DFT results

With DFT-HSE06, we obtain for MnRu3Ga4 (P4/mmm) (remark: doubtful) a B_0 of 162 GPa.
Calculations on La2ScO2 (I4/mmm) with MACE-MPA-0 (machine-learned potential) (remark: doubtful: it relaxed to a cell whose proportions differ from the given one's by over 8%) yield a B_0 of 36 GPa.